First-principles data

Formula; System; Functional; Remark; Vertical transition level relative to the valence band maximum of Al0.25Ga0.75N, q = +4 → +3 [eV]; Lattice relaxation energy following the vertical +4 → +3 transition [eV]; Total mass-weighted displacement, +4/+3 [amu^½ Å]
vacancy on the Ga site near the interface of SiO2 on both polar surfaces of Al0.25Ga0.75N; 3.9 Å into the Al0.25Ga0.75N from interface 2, the N face, (000-1), of Al0.25Ga0.75N against SiO2, at a site bonded to 4 N; DFT-HSE06; "one site in one model; the defect moves or rebonds away from this site; includes a wider rearrangement of the stack; not converged with the cell's size; this method missed its lab check"; 0.96; 0.84; 2.3